First-principles data

Formula & Symmetry & Theory & Calculated E_gap [eV] \\
\hline
Co5 Ni3 & #65 & SCAN+rVV10 & 0.00 \\